DFT results

optB88-vdW gives Ge3Hf3N8 (space group Pm, monoclinic) (remark: doubtful) an electron band mass of 0.42 m₀.

r2SCAN+rVV10 predicts that Ga5InN6 (space group P3m1, trigonal) (-0.5% biaxial strain parallel to (0001)) has an electron band mass of 0.16 m₀.